Q: What does r²SCAN give for BaCe(O2)3 (space group Pm-3, no. 200)?
A: The shear modulus is 75 GPa and the modulus of elasticity is 185 GPa.

Q: What does r²SCAN give for Ti8O15 (space group C2/m)?
A: The shear modulus is 72 GPa and the modulus of elasticity is 191 GPa.

Task: estimate the r2SCAN+rVV10 result for Ba3BiO5 (space group C2/m, no. 12).
Answer: shear modulus 28 GPa and modulus of elasticity 75 GPa

Q: What does r²SCAN give for B2 HfPd?
A: The shear modulus is 29 GPa and the modulus of elasticity is 81 GPa.

Task: estimate the r²SCAN result for MgMo3S4 (space group P1, no. 1).
Answer: shear modulus 46 GPa and modulus of elasticity 116 GPa

Task: estimate the r²SCAN result for In3Ga4Al5As12 (space group I-4, no. 82).
Answer: shear modulus 41 GPa and modulus of elasticity 103 GPa

Q: What does r²SCAN give for CaIr2O4 (space group Fd-3m, no. 227)?
A: The shear modulus is 30 GPa and the modulus of elasticity is 85 GPa.

Q: What does r²SCAN give for La2Sc2Si2B (space group I4/mmm, no. 139)?
A: The shear modulus is 43 GPa and the modulus of elasticity is 107 GPa.

Q: What does r2SCAN+rVV10 give for Sn3(SO4)2(SeO4)4 (space group P-1, no. 2)?
A: The shear modulus is 29 GPa and the modulus of elasticity is 67 GPa.

Task: estimate the r2SCAN+rVV10 result for Sc4Se3S3 (space group P21/m).
Answer: shear modulus 28 GPa and modulus of elasticity 70 GPa

Q: What does r2SCAN+U give for mullite-type Bi2Fe4O9?
A: The shear modulus is 45 GPa and the modulus of elasticity is 116 GPa.

Q: What does r²SCAN give for La4O4TeSe (space group P4/mmm, no. 123)?
A: The shear modulus is 25 GPa and the modulus of elasticity is 68 GPa.

Task: estimate the r2SCAN+rVV10 result for Ca5TeSe4 (space group R-3m, no. 166).
Answer: shear modulus 35 GPa and modulus of elasticity 85 GPa

Q: What does r²SCAN give for Ag3Zn8AuSc4O16 (space group P-3m1)?
A: The shear modulus is 42 GPa and the modulus of elasticity is 114 GPa.

Task: estimate the r2SCAN+rVV10 result for Ni7Ga16SeS32 (space group C2/m).
Answer: shear modulus 26 GPa and modulus of elasticity 64 GPa

Q: What does r²SCAN give for IrCuGe2 (space group Pnnm, no. 58)?
A: The shear modulus is 68 GPa and the modulus of elasticity is 178 GPa.

Task: estimate the r²SCAN result for GdTiNbO6 (space group Pna21, no. 33).
Answer: shear modulus 92 GPa and modulus of elasticity 237 GPa

Task: estimate the r2SCAN+D4 result for NbAsO4 (space group Pnma, no. 62).
Answer: shear modulus 47 GPa and modulus of elasticity 112 GPa

Q: What does r2SCAN+rVV10 give for In6AlAs7 (space group R3, no. 146)?
A: The shear modulus is 31 GPa and the modulus of elasticity is 79 GPa.

Task: estimate the r²SCAN result for MgZnSeS (space group P3m1, no. 156).
Answer: shear modulus 23 GPa and modulus of elasticity 62 GPa

Task: estimate the r2SCAN+rVV10 result for ZrRh2SnSb2 (space group P-4m2, no. 115).
Answer: shear modulus 41 GPa and modulus of elasticity 112 GPa

Q: What does r²SCAN give for Hf6Nb2C7 (space group Fm-3m, no. 225)?
A: The shear modulus is 172 GPa and the modulus of elasticity is 416 GPa.

Task: estimate the r²SCAN result for RhPdBi6 (space group Pmmn, no. 59).
Answer: shear modulus 30 GPa and modulus of elasticity 79 GPa

Task: estimate the r²SCAN result for ZnAlON (space group R32, no. 155).
Answer: shear modulus 56 GPa and modulus of elasticity 149 GPa